First-principles data

Crystal; Symmetry; System; Functional; Vacuum work function [eV]
rhombohedral BaGdO2 (0001) surface; R-3m, No. 166; -; r²SCAN; 2.63
tetragonal RbCuTe2 (111) surface; P4/nmm, No. 129; -; r²SCAN+rVV10; 4.26
Pd5InAs; P4/mmm; (113) surface; GGA-PBEsol; 4.84
tetragonal UCoAs2 (101) surface; P4/nmm, No. 129; -; r²SCAN; 4.59
orthorhombic Ta2Si (011) surface; Fddd, No. 70; -; r²SCAN; 3.99
Lu2PtN2; I4/mmm; (110) surface; r²SCAN; 3.36
cubic Nb6RuPd (211) surface; Pm-3, No. 200; -; r²SCAN; 3.92
Pd13B2; P-1; (110) surface; RPBE; 4.37
monoclinic Nb3Be2B4 (40-1) surface; C2/m, No. 12; -; r²SCAN; 4.52
orthorhombic Y3CBi (130) surface; Cmmm, No. 65; -; r²SCAN; 2.76
tetragonal Ti2MoZn (102) surface; P4/mmm, No. 123; -; r²SCAN; 4.40
Cu4Au5; I4/mmm; (301) surface; r²SCAN; 5.02
tetragonal CaLaPd4Si4 (113) surface; P4/mmm, No. 123; -; r²SCAN; 3.85
Ta2Cu; I4/mmm; (103) surface; r²SCAN; 4.29
cubic V2WRe (221) surface; Fm-3m, No. 225; -; r²SCAN; 4.19
rhombohedral ordered In0.5Al0.5O (0001) surface; R-3m, No. 166; -; r²SCAN; 3.88